Simulation summary

## a-InGaZnO<sub>4</sub> at a low density of 5.53 g/cm³, Zn atom (bonded to 4 O; 3.69 Å from the defect) at an O vacancy holding two H (charge 0; as two H on metals; the missing O was bonded to 4 In; nearest metals In at 2.1 Å, In at 2.3 Å, In at 2.3 Å, In at 2.5 Å and Zn at 3.5 Å)
r²SCAN results
remark: such values missed their lab check; a learned potential made the glass; the structure isn't a minimum in HSE06
⁶⁷Zn quadrupolar coupling constant C_Q: -24.4 MHz
electric-field-gradient (EFG) asymmetry η: 0.81